Calculated properties

Formula, Space group, System, Theory, Result, experiment
(113) TaNbCu₂Al₂ surface, No. 38, -, r²SCAN, specific surface energy 2.47 J/m², -
ScAl3N4, Cm, "temperature: 300, mass of: Sc, mass: 69.7", "Boltzmann equation in the hybrid HSE06, with Sc's mass set to 69.7", "direction-averaged lattice thermal conductivity κ_lat at room temperature from the HSE06 phonon BTE with one element's atomic mass altered 72.00 W/mK; lattice thermal conductivity along the most conductive direction at room temperature from the Boltzmann transport equation (HSE06, atomic mass of one element changed) 92.88 W/mK; lowest directional κ_L at room temperature from the HSE06 phonon Boltzmann transport equation with one element's mass modified 59.92 W/mK; lattice thermal conductivity anisotropy ratio κ_max/κ_min at room temperature (BTE, HSE06, one element's mass changed) 1.55; directionally averaged lattice thermal conductivity of the isotopically pure crystal at room temperature from the Boltzmann transport equation using HSE06, with an altered atomic mass for one element 72.03 W/mK; phonon ⟨Γ/ω⟩ at room temperature (HSE06, BTE, modified mass for one element) 0.34 %", -
Li₂CdO₂, No. 164, -, "strained cells' levels (r2SCAN, without spin-orbit coupling)", electron DP constant 3.2 eV, -
Na₂MgGeTe₄, No. 121, -, r²SCAN, modulus of rigidity 6 GPa; elastic modulus (E) 17 GPa, -
TiAuGa₂, No. 123, -, r²SCAN, fraction of the positive contribution to thermal expansion canceled by modes with negative Grüneisen parameters at room temperature (r2SCAN) 0.00 %; r2SCAN full-QHA average linear CTE at room temperature 16.0 ppm/K; thermal stress coefficient on Si (CTE from r2SCAN) 2.37 MPa/K, -
Ag2HgSiSeS3, Pc, -, r2SCANh, static ε_r 11.8, -
Hf₃ZrC₄, No. 221, -, PBEsol, formation energy -0.97 eV per atom, -
UNi₄P₂, No. 136, -, r²SCAN, mean atomic volume 12.8 A^3/atom, -
Cd₄ZnTe₅, No. 160, -, r²SCAN, crystal density 5.64 g/cm3; energy relative to the most stable decomposition products 14 meV per atom; energy of cohesion 2.26 eV per atom, -
barium hexafluorotitanate, No. 166, -, r2SCAN+U+rVV10, formation energy -3.96 eV per atom, -
Sc2Ti6O, P-3m1, -, r²SCAN, bulk modulus B_0 107 GPa, -
chalcopyrite AGS, -, -, r2SCAN+rVV10, crystal density 4.73 g/cm3; energy relative to the most stable decomposition products -61 meV per atom; energy of cohesion 3.71 eV per atom, "density = 4.72 g/cm³ (chalcopyrite, X-ray)"
(112̄0) Sc₃IrAl₃Ge₂ surface, No. 189, -, r²SCAN, specific surface energy 1.42 J/m², -
Al2Ti5N3, R-3m, -, r²SCAN, "relative spread of the superconducting gap over the Fermi surface (r2SCAN, with any SOC correction) 153 %; clean-limit London penetration depth (r2SCAN, with any spin-orbit correction) 81 nm; ξ_0 (clean limit, r2SCAN + any SOC correction) 220 nm; r2SCAN λ⟨ω²⟩ with spin-orbit correction where applied 902 meV²; Allen-Dynes logarithmic average frequency ω_ln (r2SCAN, any SOC correction included) 37.7 meV", -
NaSbP₂S₆, No. 4, -, "a photodiode's simulation (drift-diffusion, with HSE06's gap and carriers and r2SCAN+rVV10's spectrum)", bandwidth-efficiency product 0.00 GHz, -
bixbyite indium sesquioxide, No. 206, -, r²SCAN, crystal density 7.03 g/cm3; energy relative to the most stable decomposition products -516 meV per atom; energy of cohesion 4.50 eV per atom, "density = 7.17 g/cm³ (cubic bixbyite, 298 K), cohesive energy = 4.49 eV per atom"